r²SCAN with HSE06 band edges predicts that P on In's site in InAlP2 in I-42d has a (2+/+) CTL above the VBM of 0.92 eV, a (2+/+) CTL below the CBM of 1.44 eV, a (+/0) CTL above the VBM of 1.28 eV, a donor ionization energy (+/0) of 1.07 eV, an acceptor ionization energy (0/−) of 2.00 eV and a (0/−) CTL below the CBM of 0.35 eV.
HSE06 hybrid DFT gives Gd on Ba's site in BaAl2O(BO3)2 in R32 (remark: 4f levels left out) a (+/0) CTL above the VBM of 5.42 eV, a donor ionization energy (+/0) of 0.96 eV, an acceptor ionization energy (0/−) of 5.82 eV and a (0/−) CTL below the CBM of 0.56 eV.